Computed values

## Ti9In3O2 in #12
r2SCAN results
formation energy from the elements: -1.0 eV atom⁻¹

## Nb6Pd7 in #166
r2SCAN results
formation energy from the elements: -0.2 eV atom⁻¹

## CrCo5 in #38
r2SCAN results
formation energy from the elements: 0.2 eV atom⁻¹

## CaHf3N4 in #139
r2SCAN+rVV10 results
formation energy from the elements: -1.9 eV atom⁻¹

## CsDyZnTe3 in #63
r2SCAN+rVV10 results
formation energy from the elements: -1.3 eV atom⁻¹

## AsTe2 in #12
r2SCAN+D4 results
formation energy from the elements: 0.1 eV atom⁻¹

## TlGaTe2 in #140, NSP calculation
r2SCAN results
formation energy from the elements: 0.0 eV atom⁻¹

## ordered ZnSe0.25S0.75 in #215
r2SCAN+rVV10 results
formation energy from the elements: -0.9 eV atom⁻¹

## Zn16Si6BPO40 in #8, NSP calculation
r2SCAN results
formation energy from the elements: -1.8 eV atom⁻¹

## RuBe4Zn in #216
r2SCAN results
formation energy from the elements: -0.2 eV atom⁻¹

## Ge3Te2Se in #164
r2SCAN+rVV10 results
formation energy from the elements: -0.1 eV atom⁻¹

## Ba2Bi2O5 in #14
r2SCAN+rVV10 results
formation energy from the elements: -2.2 eV atom⁻¹